Calculated properties

According to DFT-r2SCAN, Y2ScZrAs4 in P2/m has an elastic constant (C11) of 176 GPa, an elastic constant (C12) of 46.8 GPa, an elastic constant (C13) of 62.2 GPa, an elastic constant (C22) of 176 GPa, an elastic constant (C23) of 62.1 GPa and an elastic constant (C33) of 162 GPa.
At the DFT-r2SCAN level, CuMg(SeO4)2 in P2_1/c shows an elastic constant (C11) of 96.7 GPa, an elastic constant (C12) of 57.4 GPa, an elastic constant (C13) of 29.9 GPa, an elastic constant (C22) of 153 GPa, an elastic constant (C23) of 42.5 GPa and an elastic constant (C33) of 89.4 GPa.
According to DFT-r2SCAN, MnCoIrGe in F-43m has an elastic constant (C11) of 278 GPa, an elastic constant (C12) of 185 GPa and an elastic constant (C44) of 112 GPa.
At the DFT-r2SCAN level, Ca8Pd2Zn in Cm (remark: elastically unstable) shows an elastic constant (C11) of 46.6 GPa, an elastic constant (C12) of 18.3 GPa, an elastic constant (C13) of 16.6 GPa, an elastic constant (C22) of 50.6 GPa, an elastic constant (C23) of 15.3 GPa and an elastic constant (C33) of 33.0 GPa.
According to r²SCAN+rVV10, C20H22Mo2N2O8 in P-1 has an elastic constant (C44) of 11.8 GPa, an elastic constant (C55) of 11.9 GPa, an elastic constant (C66) of 14.6 GPa, an elastic constant (C14) of -2.1 GPa, an elastic constant (C15) of -3.6 GPa and an elastic constant (C16) of 2.5 GPa.
According to DFT-r2SCAN, V2MoRu in P4/mmm has an elastic constant (C11) of 408 GPa, an elastic constant (C12) of 217 GPa, an elastic constant (C13) of 150 GPa, an elastic constant (C33) of 474 GPa, an elastic constant (C44) of 96.4 GPa and an elastic constant (C66) of 173 GPa.
According to DFT-r2SCAN, NaCl-type TbSe has an elastic constant (C11) of 218 GPa, an elastic constant (C12) of 22.7 GPa and an elastic constant (C44) of 14.9 GPa.
At the DFT-r2SCAN level, Fe2Pd6Al in Fmmm shows an elastic constant (C11) of 239 GPa, an elastic constant (C12) of 166 GPa, an elastic constant (C13) of 107 GPa, an elastic constant (C22) of 186 GPa, an elastic constant (C23) of 165 GPa and an elastic constant (C33) of 236 GPa.
At the DFT-r2SCAN level, BiPO4 in P2_1/m shows an elastic constant (C44) of 37.9 GPa, an elastic constant (C55) of 68.7 GPa, an elastic constant (C66) of 20.2 GPa, an elastic constant (C15) of 16.7 GPa, an elastic constant (C25) of 15.3 GPa and an elastic constant (C35) of 35.5 GPa.
According to r²SCAN+rVV10, BaAgInTe3 in P2_1/m has an elastic constant (C46) of -0.5 GPa.
At the r²SCAN+rVV10 level, YbBr2 in Pbca shows an elastic constant (C11) of 61.5 GPa, an elastic constant (C12) of 17.1 GPa, an elastic constant (C13) of 21.4 GPa, an elastic constant (C22) of 44.1 GPa, an elastic constant (C23) of 26.8 GPa and an elastic constant (C33) of 71.7 GPa.
According to r²SCAN+U, FeV(PO4)2 in P1 has an elastic constant (C24) of -16.5 GPa, an elastic constant (C25) of -0.8 GPa, an elastic constant (C26) of -29.6 GPa, an elastic constant (C34) of -10.7 GPa, an elastic constant (C35) of -19.9 GPa and an elastic constant (C36) of -4.4 GPa.
According to DFT-r2SCAN, KDyP4O12 in C2/c has an elastic constant (C46) of 8.3 GPa.
According to DFT-r2SCAN, ZrRh in Pnma has an elastic constant (C11) of 192 GPa, an elastic constant (C12) of 129 GPa, an elastic constant (C13) of 142 GPa, an elastic constant (C22) of 252 GPa, an elastic constant (C23) of 152 GPa and an elastic constant (C33) of 236 GPa.
According to r²SCAN+rVV10, C28H38Br2Cu2N2P2PtS2 in P-1 has an elastic constant (C24) of -2.6 GPa, an elastic constant (C25) of -2.9 GPa, an elastic constant (C26) of 4.6 GPa, an elastic constant (C34) of -0.1 GPa, an elastic constant (C35) of -0.6 GPa and an elastic constant (C36) of 1.5 GPa.
According to r²SCAN+rVV10, AuTlSb in Pna21 has an elastic constant (C11) of 102 GPa, an elastic constant (C12) of 40.0 GPa, an elastic constant (C13) of 47.3 GPa, an elastic constant (C22) of 92.3 GPa, an elastic constant (C23) of 46.1 GPa and an elastic constant (C33) of 97.5 GPa.